Calculated properties

bare AlN(10-10), surface Al atom (bonded to H and 3 N; 0.1 Å above the adsorbate-free surface's top heavy atom; one of 2 alike) beside reacted Si2H6 (split into H4Si2 (on N) and 2 × H (on Al)), coverage 1.08 per nm² by HSE06 ΔSCF on r²SCAN+rVV10 geometries (remark: its lab check passed, but had no case like this; its calibration, in a metal, may not carry over; other products may be lower) → binding energy E$_{b}$ of the aluminum 2p3/2 level with respect to the vacuum level of the surface without adsorbates (calibrated to one measured line) 77.76 eV
Re diffusion along the coincidence interface of Mo(001) with TiN(001), 8:9 lattice match, 45° rotation, strains of -0.7% and -0.7% in TiN by r2SCAN (remark: this method missed its lab check; an idealized interface) → segregation energy, E$_{seg}$, with respect to the most stable bulk site in Mo (negative for attraction) -0.74 eV
tetragonal O4 Si1 Zr1 (space group I4$_{1}$/amd), oxygen-site vacancy (V$_{\mathrm{O}}$), charge +1, spin 1/2, about Cs symmetry, nucleus: O with 1 Si at 1.61 Å and 2 Zr at 2.23 to 2.24 Å, 1.61 Å from the atom with the most spin by r²SCAN on HSE06 geometries (remark: this charge is never the stable one; in a test radical the isotropic part was over 25% off the all-electron value) → ¹⁷O isotropic hyperfine coupling constant -52.7 MHz, anisotropic ¹⁷O hyperfine coupling constant b (A∥ = a + 2b) -13.8 MHz
amorphous 2:3:1 indium-gallium-zinc oxide, O atom (bonded to 3 Ga at 1.85 to 2.00 Å), undefected host, quenched structure no. 4 by r2SCAN (remark: such values missed their lab check; a learned potential made the glass) → nuclear quadrupole coupling constant C_Q of ¹⁷O 5.87 MHz, EFG asymmetry parameter η 0.21
pristine Ir(111), band of the Ir-O stretch of O bonded to Ir and Mo (one mode per cell) at the reacting site after the step MoOCl4 → MoOCl3* + Cl*, cell covering 1.0 square nanometres by PBEsol (remark: not checked against measurements; the product may have lower forms) → per-cell infrared absorption intensity for light polarized normal to the surface 5.0 km/mol
As1 Ga1, vacancy-silicon pair (V$_{\mathrm{As}}$–Si$_{\mathrm{As}}$), charge +1, spin 1/2, about Cs symmetry, nucleus: As with 4 Ga at 2.45 to 2.48 Å, 2.46 Å from the atom with the most spin, mean of 2 alike by DD-PBE0 on HSE06 geometries (remark: this charge is never the stable one; the isotropic part lacks core polarization) → ⁷⁵As isotropic hfcc 18.8 MHz, ⁷⁵As anisotropic HFCC (A∥ − A$_{iso}$)/2 12.7 MHz
Ag at the Ru(0001)/Ta-terminated WC-type TaN(0001) coincidence interface, one impurity atom per 1.01 nm², near-coincidence match of 16:13 surface cells, in-plane rotation 13.9°, misfit accommodated by straining TaN 2.2% and 2.2% by r2SCAN (remark: not checked against measurements; an idealized interface, with no sites tried inside the TaN; the host has moments that may be an artifact; the conductor would break within itself first) → E$_{seg}$^FS, solute from a bulk substitutional site in Ru to the TaN fracture surface (negative = binding) -2.47 eV
Mo(110) surface with θ_O = 0.5 ML in threefold hollow sites and (2×1) order, one impact of a neutral 25 eV Xe atom, along the normal, aimed 0.1 Å from the highest Mo atom, closest distance of the line 1.77 Å to O 1.1 Å above the top and 1.78 Å to O 1.1 Å above the top, with the slab at 0 K, depths taken from the host's highest atom, positive beneath, negative above by r²SCAN molecular dynamics (remark: one trajectory, not a mean) → lattice kinetic energy of the slab at time 73.3 fs 12.65 eV, lattice kinetic energy of the slab at time 115.2 fs 8.24 eV, lattice kinetic energy of the slab at time 199.2 fs 7.05 eV, lattice kinetic energy of the slab at time 282.2 fs 10.55 eV, lattice kinetic energy of the slab at time 360.2 fs 7.07 eV, lattice kinetic energy of the slab at time 444.2 fs 5.31 eV
amorphous Ga$_{2}$O$_{3}$, O atom (bonded to 3 Ga; 2.79 Å from the defect) (the higher in shift of 2 such) at an O vacancy holding one H (charge +1; as H on metal; the missing O was bonded to 3 Ga; nearest metals Ga at 1.9 Å, Ga at 2.2 Å, Ga at 2.2 Å, Ga at 3.2 Å and Ga at 3.4 Å) by r2SCAN (remark: not checked against measurements; a learned potential made the glass; without the cell's charged background, about 0.2 eV higher per unit of positive charge; with the core hole its sign may differ) → initial-state ΔBE(O 1s) vs. the O mean in the defect-free film 0.35 eV, change in the atom's initial-state O 1s binding energy on introducing the defect -0.12 eV
α-SnO (space group P4/nmm), F on O's site next to K on Sn's site, charge 0, atom: F with 3 Sn at 2.31 to 2.37 Å, 1 K at 2.53 Å and 4 O at 2.61 to 2.83 Å, part of the defect by HSE06 ΔSCF on r²SCAN geometries (remark: such values missed their lab check, which had only other elements) → F 1s core-level binding energy shift relative to substitutional F on the O site in charge state +1 -0.44 eV
cubic Al1 Ni3 (space group Pm-3m), O atoms dispersed at random in the lattice interstices, concentration of 5.8 per 100 lattice sites, magnetic moments initialized parallel by PBEsol → r.m.s. atomic displacement √⟨u²⟩ relative to the lattice sites 0.10 angstrom, largest principal strain against the perfect crystal at equal volume, in any cell, uncertain by up to 2 points 0.3 %, average interstitial–Al coordination number 2, average interstitial–Ni coordination number 4
bixbyite In$_{2}$O$_{3}$ (space group Ia-3), nitrogen-aluminum pair (N$_{\mathrm{O}}$–Al$_{\mathrm{In}}$), charge 0, C1 symmetry, local vibrational mode: the 3rd highest of 3, in a phonon gap by RPBE at r²SCAN's lattice (remark: its lab check passed, but had no case like this) → mode frequency (harmonic) 272 1/cm
polar Pca2₁ phase of ZrO$_{2}$ with 3.12 cat.% Sc and H on 1.56% of anion sites, 0 GPa, Zr$_{31}$ScO$_{63}$H quasirandom supercell, single configuration, single domain, 1-axis on the long axis, 3-axis on the polarization vector as defined from cubic fluorite by LDA (remark: not checked against measurements) → stress-form piezoelectric constant (e33) -1.69 C/m², stress-form piezoelectric constant (e31) -1.13 C/m², stress-form piezoelectric constant (e32) -1.66 C/m², stress-form piezoelectric constant (e15) -0.18 C/m², stress-form piezoelectric constant (e24) 0.73 C/m²
bare rutile TiO2(110), ordered monolayer of the amine C4H11N (R-NH2 → RNH2*, R = butyl), 3.49 molecules per nm², 2 per cell by optB88-vdW on rev-vdW-DF2 geometries (remark: this kind of calculation missed its lab check; sensitive to the slab's thickness; such changes were mostly too negative) → ΔΦ (vacuum level shift, no band bending) -2.08 eV
a-Ga-Zn-O (cation ratio Ga:Zn = 2:1), Ga atom (bonded to 4 O at 1.79 to 1.91 Å) (the higher in coupling of 2 such), undefected host, quenched structure no. 7 by HSE06 on r²SCAN geometries (remark: such values missed their lab check; a learned potential made the glass) → quadrupole interaction constant C_Q of the ⁷¹Ga nucleus 19.8 MHz
a-In-Ga-O (cation ratio In:Ga = 1:2), Ga atom (bonded to 4 O; 2.95 Å from the defect) at an O vacancy (charge 0; the missing O was bonded to 3 In and 1 Ga; nearest metals In at 1.7 Å, Ga at 2.1 Å, In at 2.3 Å, In at 2.4 Å and Ga at 3.0 Å) by HSE06 on r²SCAN geometries (remark: such values missed their lab check; a learned potential made the glass) → quadrupole interaction constant C_Q of the ⁷¹Ga nucleus 26.3 MHz
hydroxylated (-111) surface of monoclinic HfO$_{2}$ with 2.3 terminal OH/nm² and 2.3 bridging OH/nm², band of the Si-O stretch of O bonded to three Hf and Si (one mode per cell) at the reacting site after the step O-H* + SiCl4 → O-SiCl3* + HCl, cell covering 1.3 square nanometres by r²SCAN+rVV10 (remark: such values missed their lab check in r2SCAN+rVV10; the product may have lower forms) → harmonic normal-mode frequency 585 1/cm, harmonic freq. (deuterated, H → D) 585 1/cm
amorphous InGaZnO$_{4}$ quenched at 3 K/ps, In atom (neighbours O at 2.07, 2.16, 2.23 and 2.24 Å; nearest metal In at 3.17 Å; 1.92 Å from the defect) with the most spin in its sphere at an O vacancy holding one H (charge 0; as H on metal; the missing O was bonded to 2 In and 1 Zn; nearest metals In at 1.9 Å, In at 2.1 Å, Zn at 2.1 Å, Ga at 3.3 Å and Zn at 3.4 Å) by r2SCAN (remark: a learned potential made the glass; it may ionize in a larger cell; this form is never the stable one in HSE06) → s-orbital spin population in the atom's PAW sphere 0.109 electrons, p spin population ρ$_{p}$ inside the atom's PAW sphere 0.048 electrons, d contribution to the atomic spin moment inside the PAW sphere 0.003 electrons
cubic In1 P1 (space group F-43m), full screw dislocation, Burgers vector 1/2⟨110⟩, line along ⟨110⟩, core structure: glide set, reconstructed with a double period, dipole array with cores 20 Å apart by r2SCAN (remark: not checked against measurements) → smallest In-P bond distance in the core region 2.52 angstrom, upper limit of the indium–phosphorus bond lengths at the core 2.69 angstrom, length of the P-P bond in the dislocation core 2.26 angstrom, length of the In-In bond in the dislocation core 2.95 angstrom
ZnF$_{2}$(110) facet, reaction Zn* + 2 F* + iPrOH(g) → Zn vacancy + ZnF(OiPr)(g) + HF(g) at a top Zn atom (originally bonded to 5 F), simulation cell with a 1.65 nm² cross-section parallel to the surface by RPBE//r²SCAN+rVV10 (remark: r2SCAN+rVV10 missed its lab check on which materials etch) → total reaction energy per atom removed 2.19 eV
bare MgO (100) substrate, surface O atom (bonded to 5 Mg, and to Cl of the adsorbate; 0.2 Å above the adsorbate-free surface's top heavy atom) beside intact adsorbed ClF3, surface coverage 0.71 nm⁻² by HSE06 ΔSCF on r²SCAN+rVV10 geometries (remark: its lab check passed, but had no case like this; at best metastable, as a reacted form is lower; less sure, as electrons probably drifted into a level that the hole pulls down) → binding energy E$_{b}$ of the oxygen 1s level with respect to the vacuum level of the surface without adsorbates (calibrated to one measured line) 535.03 eV, O 1s BE shift from the substrate signal 1.34 eV
B1 PbS, beryllium on the lead site (Be$_{\mathrm{Pb}}$) by DD-RSH-CAM → d$_{min}$(Be–S), q = 0 2.03 angstrom, magnitude of the Be displacement from its lattice site for defect charge 0 1.26 angstrom
cubic C (space group Fd-3m), nitrogen-aluminum pair (N$_{\mathrm{C}}$–Al$_{\mathrm{C}}$), charge +1, spin 1/2, about Cs symmetry, nucleus: C with 3 C at 1.49 to 1.51 Å and 1 Al at 1.79 Å, with the most spin, mean of 2 alike by HSE06 (remark: probably depends on the cell's size) → ¹³C hyperfine A-tensor eigenvalue closest to zero 0.53 MHz, ¹³C hyperfine tensor eigenvalue with the second-largest absolute value 0.58 MHz, A(¹³C) principal value (largest in magnitude) 63.9 MHz, core contribution to A$_{iso}$(¹³C) -24.4 MHz
Ge(100)-p(2×2) (clean, buckled dimers), N atom (bonded to 2 C and Hf) of intact adsorbed HfCp(NMe2)3, surface coverage 0.78 nm⁻² by HSE06 ΔSCF on r²SCAN+rVV10 geometries (remark: its lab check passed, but had no case like this; partly dissociated, with a bond stretched by over 18%) → binding energy E$_{b}$ of the nitrogen 1s level with respect to the vacuum level of the surface without adsorbates (calibrated to one measured line) 402.93 eV
process MnH(CO)4(g) + e⁻ → Mn(CO)4(g) + H⁺(g) + 2e⁻ by CCSD(T)//ωB97X-D3(BJ) (remark: not checked against measurements; some of this molecule's thresholds have a large triples correction; a ground state's spin is unsure) → reaction threshold energy from thermochemistry at 0 K 16.59 eV
Ga vacancy with 3 extra H atoms near the Al$_{2}$SiO$_{5}$/GaN(0001) interface, d = 3.5 Å into GaN, interface 1: Ga-polar GaN(0001)/Al$_{2}$SiO$_{5}$ by HISS (remark: one site in one model; includes a wider rearrangement of the stack; an unsure charge correction; its depth differs with its charge; the same calculation in HSE06 missed its lab check) → (+6/+5) charge transition level above the VBM of GaN 0.92 eV, (+5/0) charge transition level above the VBM of GaN 1.33 eV
palladium cluster (n = 4) on a bare TaN(100) substrate in the distorted cubic phase, unreacted on the surface by PBEsol (remark: the same calculation in r2SCAN+rVV10 missed its lab check; a soft, vacancy-free slab, unlike the real crystal) → E(heaped or upright) − E(flat-lying) 0.42 eV
Si(100)-p(2×2) (clean, buckled dimers), surface Si atom (bonded to 3 Si, and to Hf of the adsorbate; 0.1 Å below the adsorbate-free surface's top heavy atom; one of 2 alike) beside intact adsorbed Hf(NEtMe)4, surface coverage 0.42 nm⁻² by r²SCAN+rVV10 → shortest Si–Si bond length 2.35 angstrom, longest Si-Si bond distance 2.39 angstrom, Si(surface)-Hf(adsorbate) bond distance 3.17 angstrom
Mg substituting for Rh at the Σ3 (112)[1-10] symmetric tilt grain boundary in CsCl-type RhAl, one solute atom per 0.87 nm² by RPBE (remark: not checked against measurements) → change in ideal work of separation per segregant atom, Rice-Wang thermodynamic model, segregant at its most favourable site on either fracture surface (negative if embrittling) -1.44 eV
aqueous cleavage of the Si-C bond of Si(OH)2F-CH2SiH3 (a cluster model of SiC or SiCO) by F⁻ with NH4⁺, 1 M pre-complexed etchant, +3 explicit H2O, associative route by ωB97M-V/C-PCM//B3LYP-D4 (remark: this method missed its lab check) → Gibbs free energy of association of the separated reactants into the reactant complex at 25 °C 5.0 kJ mol⁻¹, G(TS1) − G(separated reactants) for Si–F formation at 25 °C 32.7 kJ mol⁻¹, ΔG(INT) vs. separated reactants (adduct, 25 °C) 9.4 kJ mol⁻¹, free energy of the second transition state (Si–C bond breaking and hydrogen transfer) relative to the isolated reactants at 25 °C 144.1 kJ mol⁻¹, ΔG$_{PC}$ relative to isolated reactants (T = 25 °C) -81.5 kJ mol⁻¹
Zr(C$_{2}$H$_{5}$)Cl$_{3}$* splitting into ZrCl$_{3}$* and C$_{2}$H$_{5}$* on the (110) facet of D0₂₃-ZrAl$_{3}$, Al-terminated by RPBE//rev-vdW-DF2 → reaction barrier measured from the adsorbed reactant 0.44 eV
an extra Co atom in amorphous Y2O3, mean over cells' lowest sites by PBEsol on r²SCAN geometries (remark: not checked against measurements; a learned potential made the glass) → ε(3+/2+) − E$_{v}$ 0.92 eV, ε(2+/+) − E$_{v}$ 1.63 eV